Calculated properties

Sc5AlN6 (space group P31m) by DFT-PBEsol -> Debye temperature from elastic constants 625.0 K
ordered Hg0.5Zn0.5Te (space group P-4m2) by DFT (LDA) -> ΔHf -0.14 eV per atom
ordered Ga0.5Al0.5Bi (space group Pmc2_1) by MACE-MPA-0 (machine-learned potential) -> volume 33.0 Å^3/atom
GeSb2Se2Te2, two-dimensional (2D) nanosheet, +2% in-plane uniaxial strain perpendicular to the shortest lattice vector, other dimensions fixed by DFT (LDA) -> strain-induced change in total energy 2.442 meV per atom, 2D uniaxial stress σ (positive in tension) 1.904 N/m
half-Heusler NiCrSb by PET-OMat-S (machine-learned potential) -> volume 16.8 Å^3/atom
GeSe, sheet, +2% uniaxial strain in its plane, at right angles to a shortest lattice vector, other dimensions held by DFT-PBE -> CBM depth below vacuum 3.37 eV
MgIr2O4 (space group Fd-3m) by mBJ -> conduction-band effective mass 0.75 m_0
BaBeSe2 (space group P3m1) by DFT-PBEsol -> lowest optical phonon frequency at Γ (imaginary shown as negative) 31.50 cm^-1
FeCoNi2 (space group Pmma), +1.6% biaxial strain in the (001) plane by DFT-PBEsol -> net magnetic moment μ 1.36 μ_B/atom
YGaAl2N4 (space group P3m1) by PET-OMat-S (machine-learned potential) -> compression modulus 150 GPa
InAlSn2O6 (space group R3) by DFT-PBEsol -> conduction-band effective mass 1.32 m_0
Li3AuH4O4 (space group Cm) by SevenNet-l3i5 (machine-learned potential) (remark: without LO-TO splitting) -> highest phonon wavenumber at q = 0 (without LO–TO splitting) 3583 cm^-1